Simulation summary

1. LuFrS2 (P6_3/mmc), (11-20) surface, slab thickness = 7.9 Å: HSE CBM depth below vacuum 1.5 eV
2. Cu4PdPt5 (P4/mmm): MACE-MPA-0 (machine-learned potential) cell volume per atom 14 Å³/atom
3. Ga3In3As2Sb4 (P3m1), In_i× center, 36-atom supercell, elemental reference states: r²SCAN+D4 (remark: doubtful) formation energy 1.7 eV
4. VRu, (110) film, about 13 Å thick, with Co for the outermost Ru: GGA-PBEsol computed band gap Eg 0.0 eV